DFT results

| compound | symmetry | functional | E_mix (ref. MgHg₂S₃ and MgHg₂Se₃, both Cm) [meV per atom] |
|---|---|---|---|
| Mg2Hg4Se5S | P1 | r2SCAN+rVV10+SOC | 3.669 |